Simulation summary

Crystal & Case & Method & Remark & Transition level above valence band of amorphous Si3N4 (+1/0) [eV] \\
\hline
interstitial-type N defect near the boundary of a SiO$_{2}$ layer on Si$_{3}$N$_{4}$ & 3.1 Å inward from interface 1 in amorphous Si$_{3}$N$_{4}$, bonded to 1 N + 2 Si at q = +1 and to 3 Si at q = -3 & TASK & one site in one model; the glass itself may hold the carrier; the same calculation in HSE06 missed its lab check & 0.32 \\